Simulation summary

1. Mg on Pd's site in amorphous Pd80Si20, mean over sites: r²SCAN (remark: not checked against measurements; a learned potential made the glass) substitution energy with bulk Mg and bulk Pd as reference states -0.75 eV